Simulation summary

crystal & space group & system & functional & computed E$_{g}$ (direct) [eV] \\
\hline
Mg2SeTe & P3m1 & -1% biaxial strain in the (0001) plane & QSGW & 3.693 \\